BaV2O2F8 [P-1] by HSE => calculated band gap 5.61 eV
TiO2(N2O4) [P-1] by r²SCAN+U+rVV10 => formation energy -1.23 eV/atom
cubic Mn$_3$NiSi [P2$_1$3, No. 198] by r²SCAN => volume 12.7 Å³/atom
triclinic MnRhO$_2$(SeO$_3$) [P-1, No. 2] by r²SCAN+U+rVV10 => calculated band gap 0.91 eV
orthorhombic Co$_3$B$_2$ [Pmmn, No. 59] by r²SCAN => density 7.93 g/cm³, energy above competing phases 27 meV/atom, cohesive energy 5.51 eV/atom, states at Fermi level 0.43 per eV per atom
CrGe3 [Pmma] by r²SCAN => volume 20.2 Å³/atom
SrCr3Si [Pmma] by r²SCAN => volume 18.9 Å³/atom
BaSrCu2S3 [P21] by the learned potential PET-MAD, at its own relaxed structure and not DFT's => volume in a learned potential, at its own relaxed structure 22.69 Å³ per atom, formation energy in a learned potential, at its own relaxed structures -1.440 eV per atom, energy above rivals in a learned potential, at its own relaxed structures 83 meV per atom
monoclinic GaZr$_3$N$_5$ [Cm, No. 8] by r²SCAN => energy above competing phases 59 meV/atom, cohesive energy 6.36 eV/atom
hexagonal ordered W$_{0.5}$Mo$_{1.5}$N$_3$ [P6$_3$22, No. 182] by r²SCAN => density 8.61 g/cm³, energy above competing phases -30 meV/atom, cohesive energy 5.92 eV/atom, states at Fermi level 0.02 per eV per atom
hexagonal Ti$_3$Mn$_3$Ge$_2$Si [P-62m, No. 189] by r²SCAN => lead of parallel spins over the best other order 94 meV per magnetic atom
BaMn2SbP [I4mm], (107) surface by r²SCAN (remark: may be polar) => surface energy 0.89 J/m2